Simulation summary

Crystal, Space group, Theory, Modulus of rigidity (G) [GPa], Young's modulus [GPa]
DySb, Fm-3m, r2SCAN, 42, 103